DFT results

* LaPd4Sn2 (P42/mnm), (001) surface plane, 8.5 Å slab: HSE06 DOS within ~0.2 eV of EF 0.529 states/eV per atom
* CoCu5Pt4 (P-1), (001) surface plane, 11.3 Å slab: r2SCAN+rVV10 DOS within ~0.2 eV of EF 0.579 states/eV per atom, spin polarization near the Fermi level -27.87 %, largest on-site spin moment 2.265 μ_B
* BaFGaSb (P4/nmm): PBEsol DOS within ~0.2 eV of EF 0.187 states/eV per atom
* AlC2PV4 (P-6m2), (11-20) surface plane, 7.4 Å slab: PBEsol DOS within ~0.2 eV of EF 0.856 states/eV per atom
* Ru5V4Zr (P4/mmm), (110) surface plane, 6.3 Å slab: r2SCAN+D3(BJ) DOS within ~0.2 eV of EF 0.851 states/eV per atom
* CaIr2Zr (P4/mmm), (110) surface plane, 6.8 Å slab: r2SCAN DOS within ~0.2 eV of EF 0.604 states/eV per atom
* Co2NiPd3 (P3m1): PBEsol DOS within ~0.2 eV of EF 1.125 states/eV per atom, spin polarization near the Fermi level -46.34 %, Voigt–Reuss–Hill shear modulus 74.41 GPa, polycrystalline Young's modulus (Hill) 200.1 GPa, elastic constant C11 349.8 GPa, elastic constant C12 162.9 GPa
* Ag4Ca5Zn (P4/mmm): LDA DOS within ~0.2 eV of EF 0.747 states/eV per atom
* MoNb3Ta (P-1): optB88-vdW DOS within ~0.2 eV of EF 1.133 states/eV per atom
* Ag3Sn (P63/mmc): r2SCAN+rVV10 DOS within ~0.2 eV of EF 0.263 states/eV per atom
* Ca3Ge2In3Rh (P-62m), (10-10) surface plane, 12.7 Å slab: r2SCAN DOS within ~0.2 eV of EF 0.616 states/eV per atom
* AgCa4Pt3 (R-3m), (10-10) surface plane, 7.1 Å slab: PBEsol DOS within ~0.2 eV of EF 0.309 states/eV per atom
* BaCuZn2 (R-3m): PBEsol DOS within ~0.2 eV of EF 0.658 states/eV per atom, average electron speed at the Fermi level 5.067 10⁵ m/s, Voigt–Reuss–Hill shear modulus 16.35 GPa, polycrystalline Young's modulus (Hill) 44.05 GPa, elastic constant C11 105.1 GPa, elastic constant C12 39.08 GPa
* ThCr2Si2-type Co2Si2Sr, (100) surface plane, 3.9 Å slab: r2SCAN DOS within ~0.2 eV of EF 1.068 states/eV per atom
* Ti3C2N (Immm), (010) surface, 10.6 Å film: r2SCAN-L DOS within ~0.2 eV of EF 0.209 states/eV per atom
* AlGa2Mg3, (010)-cut slab, ~7 Å thick ({001} of the parent tetragonal lattice), outermost Mg replaced by Cd: HSE06 DOS within ~0.2 eV of EF 0.373 states/eV per atom
* Ni4Rh3, (001)-cut slab, slab thickness ca. 12 Å, Miller indices {100} in the underlying cubic lattice, Ir substitution at the outermost Rh positions: r2SCAN DOS within ~0.2 eV of EF 1.138 states/eV per atom, spin polarization near the Fermi level -30.47 %, largest on-site spin moment 0.940 μ_B
* NiRuSc2 (Fm-3m): HSE06 DOS within ~0.2 eV of EF 0.306 states/eV per atom, average electron speed at the Fermi level 5.431 10⁵ m/s
* Ba4MgIn (P4/mmm): r2SCAN (remark: doubtful) DOS within ~0.2 eV of EF 0.763 states/eV per atom
* MgIrRhAl (F-43m), (110) surface, 4.3 Å film: HSE12s DOS within ~0.2 eV of EF 0.461 states/eV per atom
* Mo2Pd3, (001)-cut slab, slab thickness ca. 10 Å, Miller indices {100} in the underlying cubic lattice, Pt substitution at the outermost Pd positions: PBEsol DOS within ~0.2 eV of EF 1.030 states/eV per atom
* Ni2Zn2Ge, (10-10) film, about 14 Å thick (on the ordered crystal's own axes), with Pd for the outermost Ni: HSE06 DOS within ~0.2 eV of EF 0.333 states/eV per atom
* CaHfIr (P4/nmm): vdW-DF-C09 DOS within ~0.2 eV of EF 1.028 states/eV per atom
* EuOF (R-3m), (0001) surface, 6.4 Å film: BEEF-vdW DOS within ~0.2 eV of EF 1.800 states/eV per atom, spin polarization near the Fermi level 100 %, largest on-site spin moment 6.086 μ_B
* Bi2RhY (P4/nmm), (100) surface plane, 9.0 Å slab: r2SCAN DOS within ~0.2 eV of EF 0.399 states/eV per atom
* NpOSe (P4/nmm), (100) surface, 9.5 Å film: r2SCAN (remark: doubtful) DOS within ~0.2 eV of EF 0.384 states/eV per atom, spin polarization near the Fermi level 100 %
* CuNi2Sb (Fm-3m), (110) surface plane, 10.4 Å slab: r2SCAN+rVV10 DOS within ~0.2 eV of EF 0.575 states/eV per atom
* AsNiSc2, (010)-cut slab, film thickness ~9 Å, plane indexed on the ordered lattice: PBEsol (remark: doubtful: the cells may be in different spin or electronic states, so their differences needn't come from the stated change) DOS within ~0.2 eV of EF 1.008 states/eV per atom
* Ta4InSe4S4 (F-43m), (001) surface, 5.2 Å film: r2SCAN DOS within ~0.2 eV of EF 0.810 states/eV per atom
* Ir5InGa4 (P4/mmm), (101) surface, 11.8 Å film: PBEsol (remark: doubtful) DOS within ~0.2 eV of EF 0.457 states/eV per atom
* Mo2N (Pmmn), (100) surface plane, 4.3 Å slab: r2SCAN DOS within ~0.2 eV of EF 0.540 states/eV per atom
* BaLaSi2 (Cmcm), (100) surface plane, 11.4 Å slab: HSE06 DOS within ~0.2 eV of EF 0.522 states/eV per atom